rhodium [Fm-3m, No. 225], decohesion at a (111) layer of palladium atoms substituting for rhodium, Γ_Pd = 4.0 nm⁻² (1 per 4 primitive 2D cells), cell charge q = 0, cleaved between atomic planes spaced by 2.19 Å by RPBE on rescaled r2SCAN geometries (remark: not checked against measurements; may be of another magnetic state) => change in rigid work of separation per Pd atom relative to the pure crystal -0.41 eV, maximum traction under rigid separation (estimated at the r2SCAN peak-traction opening) 27.7 GPa, relative shift of the maximum traction from the pure-crystal value, estimated at the opening of maximum traction in r2SCAN -7.1 %